Computed values

NbZr5 (Pmmm) by DFT-LDA → density of electronic states g(E) within roughly 0.2 eV on either side of the Fermi level 1.357 states/eV per atom
cubic perovskite BaMoO3 (Pm-3m), +2% biaxial strain in the (110) plane, other dimensions held by TPSS (remark: doubtful: the k-mesh, or the interpolation on it, may be too coarse) → density of electronic states g(E) within roughly 0.2 eV on either side of the Fermi level 0.397 states/eV per atom